compound & symmetry & system & theory & remark & result \\
\hline
Co2FeAl & Fm-3m & - & PBEsol+DMFT & - & largest lasting moment of a d shell in the paramagnet 2.542 μB; largest instantaneous moment of a d shell 2.760 μB \\
tetragonal CuAgCo2 & #139 & Au_Cu defect, 1 of 9 replaced & PBEsol+DMFT & - & largest lasting moment of a d shell in the paramagnet 1.462 μB; largest instantaneous moment of a d shell 1.791 μB \\
hexagonal Al9Mn2Ba & #191 & - & PBEsol+DMFT & - & largest lasting moment of a d shell in the paramagnet 1.063 μB; largest instantaneous moment of a d shell 2.074 μB \\
hexagonal RhLaP(11-20) surface & #194 & 4.1 Å thin film & PBEsol+DMFT & - & largest lasting moment of a d shell in the paramagnet 0.177 μB; largest instantaneous moment of a d shell 1.192 μB; mass enhancement of the quasiparticles 1.126 \\
orthorhombic ferric arsenate & #31 & Pb_Fe defect, 1 of 4 replaced & PBEsol+DMFT & not the ground state & largest lasting moment of a d shell in the paramagnet 4.672 μB; largest instantaneous moment of a d shell 4.704 μB \\
Co2Pt2Cu & Imm2 & (110) surface, 4.3 Å film & PBEsol+DMFT & - & largest lasting moment of a d shell in the paramagnet 1.576 μB; largest instantaneous moment of a d shell 1.888 μB; mass enhancement of the quasiparticles 3.993 \\
tetragonal GaNi4Ir2Si & #115 & - & PBEsol+DMFT & - & largest lasting moment of a d shell in the paramagnet 0.259 μB; largest instantaneous moment of a d shell 1.038 μB \\
tetragonal GaPd2LaGe & #129 & - & PBEsol+DMFT & - & largest lasting moment of a d shell in the paramagnet 0.021 μB; largest instantaneous moment of a d shell 0.763 μB; mass enhancement of the quasiparticles 1.010 \\
TaNi8 & I4/mmm & Au substituting for Ni (next to 11 Ni and 1 Ta), 1 in 24 & PBEsol+DMFT & - & largest lasting moment of a d shell in the paramagnet 0.184 μB; largest instantaneous moment of a d shell 1.032 μB \\
monoclinic Cu3FeSb4Te4 & #6 & - & PBEsol+DMFT & not the ground state & largest lasting moment of a d shell in the paramagnet 2.532 μB; largest instantaneous moment of a d shell 2.680 μB \\
Zr3Ta2C5 & - & (100) film, about 14 Å thick ({211} on the underlying cubic axes), with Cr for the outermost Ta & PBEsol+DMFT & - & largest lasting moment of a d shell in the paramagnet 1.448 μB; largest instantaneous moment of a d shell 2.327 μB \\
tetragonal NiLaAs2(100) surface & #129 & 5.9 Å thin film & PBEsol+DMFT & - & largest lasting moment of a d shell in the paramagnet 0.117 μB; largest instantaneous moment of a d shell 1.018 μB; mass enhancement of the quasiparticles 1.212 \\
CoSeBr & P-1 & - & PBEsol+DMFT & - & largest lasting moment of a d shell in the paramagnet 0.066 μB; largest instantaneous moment of a d shell 1.333 μB \\
orthorhombic CuTiHf5Te2 & #38 & - & PBEsol+DMFT & - & largest lasting moment of a d shell in the paramagnet 0.176 μB; largest instantaneous moment of a d shell 1.668 μB; mass enhancement of the quasiparticles 1.069 \\
tetragonal FeLaSi3 & #107 & - & PBEsol+DMFT & - & largest lasting moment of a d shell in the paramagnet 0.162 μB; largest instantaneous moment of a d shell 1.653 μB; mass enhancement of the quasiparticles 1.203 \\
tetragonal Co3Sc4Ge & #123 & - & PBEsol+DMFT & - & largest lasting moment of a d shell in the paramagnet 0.342 μB; largest instantaneous moment of a d shell 1.446 μB; mass enhancement of the quasiparticles 1.553 \\